First-principles data

Crystal; Symmetry; Method; Formation energy per atom [eV per atom]
GeSiO4; P-421m; PBE; -2.09